First-principles data

- SnSi6 (space group C2/m, No. 12), neutral Sn-site vacancy (V_Sn), 42-atom cell, Sn-rich: DFT-HSE06 (remark: doubtful: it includes the strain energy of another functional's geometry) formation energy 2.6 eV